crystal & space group & case & experiment & theory & remark & result \\
\hline
Hf2IrAgSn2 & R3m & - & - & DFT (PBE) & doubtful: it includes the strain energy of another functional's geometry & heat of formation -0.39 eV atom⁻¹ \\
cubic nickel disilicide (NiSi$_2$) & Fm$\bar{3}$m & ε_[110] = -3%, uniaxial & - & GFN1-xTB (tight binding) & - & energy difference ΔE with respect to the unstrained lattice -3.706 meV/atom; uniaxial stress (tension positive) 2.545 GPa \\
ordered W$_{0.25}$Mo$_{0.75}$S$_2$ & - & 2D sheet, uniaxial strain of +3% parallel to the shortest primitive vector & - & DFT (PBEsol) & - & hole eff. mass (directional harmonic avg.) 2.809 m0; energy difference ΔE with respect to the unstrained lattice 9.668 meV/atom; in-plane uniaxial stress (+ tensile, − compressive) 3.613 N/m \\
tetragonal TiZrBa$_2$O$_6$ & P4mm & - & - & DFT (PBEsol) & - & static dielectric constant ε$_0$ 53.3 \\
orthorhombic MoZr$_2$N$_3$ & Immm & - & - & DFT (PBEsol) & - & density of states within about 0.2 eV of the Fermi energy 0.425 states/eV per atom \\
zincblende gallium(III) arsenide & F$\bar{4}$3m & ε_[110] = +1.6%, uniaxial & - & DFT (PBE) & - & energy difference ΔE with respect to the unstrained lattice 1.859 meV/atom; uniaxial stress (tension positive) 1.541 GPa \\
Cd2Zn2S3Se & R3m & +1.5% uniaxial strain along [0001] & - & SevenNet-0+D3(BJ) (machine-learned potential) & - & energy difference ΔE with respect to the unstrained lattice 1.297 meV/atom; uniaxial stress (tension positive) 1.216 GPa \\
monoclinic AgH$_4$YO$_4$ & P2/m & - & - & PBE0@PBE & - & calculated E$_g$ 4.17 eV \\
CoNiC2O6 & R-3 & - & - & DFT (PBEsol) & - & net spin moment 0.10 μB per atom \\
GeSi4C5 & R3m & - & - & GFN1-xTB (tight binding) & - & cell volume per atom 12.2 Å^3/atom \\
monoclinic In$_2$BAlN$_4$ & Pm & - & - & DFT (PBEsol) & - & B-site bond length averaged over the 4 nearest neighbours 1.754 Å \\
tetragonal SnZnLi$_2$Se$_4$ & I$\bar{4}$ & (001) plane strained biaxially by +2%, remaining dimensions unchanged & unstrained SnZnLi2Se4 (monoclinic, Pc): band gap 2.0 eV & DFT (PBEsol) & - & calculated E$_g$^dir 1.368 eV \\
NaCl-type tin arsenide & - & sheared by +1.2% between the [110] and [001] axes & - & DFT (PBE) & - & calculated E$_g$ 0.00 eV \\
trigonal cadmium(II) chloride (CdCl$_2$) & P$\bar{3}$m1 & - & - & DFT (PBE) & doubtful: it includes the strain energy of another functional's geometry & total energy with respect to the R$\bar{3}$m structure 0.98 meV/atom \\
monoclinic VNbO$_5$ & Cm & sheared by +6.75% between the [010] and [100] axes & - & r2SCAN meta-GGA & - & mean nearest-neighbor separation 1.764 Å; shortest Nb nearest-neighbour distance 1.774 Å; longest Nb bond length in the first coordination shell 1.962 Å \\
trigonal Si$_3$C & P3m1 & +0.8% (0001) biaxial strain & - & DFT-LDA & - & density of states within about 0.4 eV of the Fermi energy 0.167 states/eV per atom \\